Task: estimate the r2SCAN result for ZrTi2Au (space group Ama2, orthorhombic).
Answer: states at the Fermi level 0.70 per eV per atom

Q: What does r2SCAN give for La3Mg (space group P4/mmm, tetragonal)?
A: The volume is 34 Å³/atom.

Q: What does r2SCAN give for Y2Zn6In (space group P-3m1)?
A: The wavelength (dip in reflectance) is 480 nm and the reflectance (dip in reflectance) is 53 %.

Task: estimate the r2SCAN result for Sr2RhAg (space group Amm2).
Answer: unscreened plasma energy of free electrons 1.59 eV, least unscreened plasma energy over polarisations 1.51 eV, lowest plasmon 5.65 eV, plasmonic quality −ε1/ε2 at 633 nm 0.13, sunlight absorbed by an opaque piece 47 % and daylight through a 10 nm film 34 %

Task: estimate the r2SCAN+U shifted to the HSE06 gap result for Na3Mn2SbO6 (space group C2/m).
Answer: calculated onset above band gap 1.16 eV, onset of direct absorption at 10 per μm 5.42 eV, direct absorption at 589 nm 0.00 per μm and efficiency of an ideal solar cell 0.5 μm thick by direct absorption 1.6 %

Q: What does r2SCAN give for leningradite PbCu3V2O8Cl2?
A: The elastic constant (C44) is 32.4 GPa, the elastic constant (C55) is 55.6 GPa and the elastic constant (C66) is 32.0 GPa.

Task: estimate the r2SCAN+U result for Zn2MnTa2O8 (space group C2/c).
Answer: field gradient Vzz (Zn) 6.99 ×10²¹ V/m², field gradient's asymmetry (Zn) 0.31, quadrupole coupling size (Zn) 20.6 MHz, highest NQR line (Zn) 6.08 MHz, field gradient Vzz (Mn) -1.11 ×10²¹ V/m² and field gradient's asymmetry (Mn) 0.67

Task: estimate the r2SCAN result for Ba12Ga7O (space group R-3, rhombohedral).
Answer: formation energy -0.6 eV/atom

Task: estimate the r2SCAN with spin–orbit coupling result for Ag6Se2S (space group P42/mnm).
Answer: valence spin splitting 0.00 meV, valence spin splitting coefficient α 0.00 eV Å, conduction spin splitting 0.00 meV and conduction spin splitting coefficient α 0.00 eV Å

Q: What does r2SCAN give for Sr2Zn4AlSi3 (space group P-4m2)?
A: The volume is 19 Å³/atom.

Task: estimate the r2SCAN result for CsCl-type potassium fluoride.
Answer: mean Bader basin volume (K) 16.8 Å³ and mean Bader basin volume (F) 15.4 Å³

Q: What does r2SCAN+rVV10 give for AgSb (space group Cmcm, orthorhombic)?
A: The interband ε2 (3 eV) is 10 and the interband ε2 (5 eV) is 5.6.